DFT results

crystal, symmetry, functional, remark, theoretical energy gap [eV], lab value
rhombohedral Mg3Pd4, "R-3, #148", r2SCAN, -, 0.00, -
trigonal CuInSe2, "P3m1, #156", r²SCAN+rVV10, -, 0.00, "CuInSe2 (chalcopyrite, I-42d): band gap = 0.99 eV"
monoclinic Ba2LaBiO6, "C2/m, #12", HSE06, -, 3.50, "optical gap = 1.77 eV (monoclinic double perovskite, powder, diffuse reflectance)"
monoclinic RbNaSO4, "P21/m, #11", HSE06, -, 7.03, -
CsKMg2Bi2, P4mm, HSE06, -, 0.94, -
monoclinic Ta2VSe6, "C2/m, #12", HSE06, -, 0.32, -
tetragonal PdCrTaO6, "P42nm, #102", HSE06, -, 1.87, -
HgV4Te8, F-43m, HSE06, -, 0.17, -
monoclinic Na2ScNpTe4, "P2/m, #10", HSE06, -, 1.45, -
orthorhombic RbKCdSn, "Amm2, #38", HSE06, -, 0.37, -
monoclinic Li3(SO3)(OH), "P21/m, #11", HSE06, -, 6.60, -
orthorhombic GaTiSe3, "Pnma, #62", HSE06, -, 1.18, -
NdTbO2(CN2), P3m1, HSE06, 4f levels left out, 5.06, -
PbAl4O7, Pmn21, HSE06, -, 5.06, -
triclinic RbY(SeO3)Cl2, "P-1, #2", HSE06, -, 5.94, -
monoclinic Cs5H3At2, "C2/m, #12", HSE06, -, 3.66, -